DFT results

When sulfur substituting for phosphorus (S_P) in Na3As-type lithium phosphide (1 in 6) is calculated with PBE, the cell length a is 4.211 Å, the c-axis lattice parameter is 7.554 Å, the mean dopant-site bond length (CN = 11) is 2.679 Å and the relative change in mean atomic volume is -0.633 %.